DFT results

* clean Ru(0001) surface, reaction [CH3O3S]* + Hf(NMe2)4 → NMe2* + [CH3O3S]Hf(NMe2)3* (Hf(NMe2)4 = tetrakis(dimethylamido)hafnium) at a full inhibitor layer of methanesulfonic acid (bound by MeSO3H → CH3SO3* + ½ H2; 5.7 per nm²), less one molecule per cell,, surface cell area 1.57 nm²: rev-vdW-DF2//r2SCAN+rVV10 (remark: not checked against measurements; a chelated product may be lower) reaction energy (from the separated reactants to the adsorbed products) -1.13 eV
* CH₃C(CH₂)O + O → CH₃C(CH)O + OH reaction with all species adsorbed on Mo(110): RPBE//rev-vdW-DF2 (remark: not checked against measurements) reaction energy (each species adsorbed separately) 0.73 eV
* α-cristobalite SiO₂ cut along the (101) plane and hydroxylated to 4.9 Q³ Si–OH groups per nm², etch step (*O)3Si(CF3) + HF(g) + H2O(g) → (*O)2SiF(CF3) + *OH + H2O(g) (HF breaking the Si-O back bond, with H2O as the proton's relay), cell area 1.63 nm²: RPBE//r2SCAN+rVV10 (remark: not checked against measurements; the product is barely a minimum) reaction energy (from the separated reactants to the adsorbed products, before desorption) 1.16 eV
* the reaction cyclo[CCCH2CHCHCCH2CH]* + O* → cyclo[CCCH2CHCHCCHCH]* + OH* on Rh(111): optB88-vdW//rev-vdW-DF2 (remark: not checked against measurements) reaction energy (each species adsorbed separately) 0.07 eV